[HSE06 hybrid DFT] monoclinic HfO2 [P21/c], La on Hf's site next to interstitial H, net spin 0 μB at charge 0 and 1 μB at charge -1 (remark: one charge is never the lowest (negative U); from an extrapolated curve; such values missed their lab check): relaxation energy (charge -1, from the geometry of charge 0) = 0.76 eV, Huang Rhys factor (charge -1, from the geometry of charge 0) = 20